Q: What does PW91 give for SnGeSi6 [P-42m]?
A: The volume is 22.5 Å³ per atom.

Task: estimate the PBE result for CSi9 [R3m, #160].
Answer: density of states within about 0.2 eV of the Fermi level 0.050 states/eV per atom